At the r2SCAN level, a (110) film of Co2Pt (about 7 Å thick ({100} on the underlying cubic axes), with Ni for the outermost Co) shows a net magnetization of 1.04 μB per atom.
According to PET-OMat-S (machine-learned potential), VNbNaScO7 (space group No. 1) has a volume of 14.6 Å³ per atom.